transition-state theory on r²SCAN+rVV10 predicts that an isolated Ga adatom on the bare GaN(10-10) surface (remark: this method missed its lab check on barriers) has a hopping rate per path in the second easiest direction at 25 °C of 9.8e-07 s⁻¹, a hopping rate per path in the second easiest direction at 100 °C of 0.0053 s⁻¹, a hopping rate per path in the second easiest direction at 250 °C of 95 s⁻¹ and a hopping rate per path in the second easiest direction at 400 °C of 22000 s⁻¹.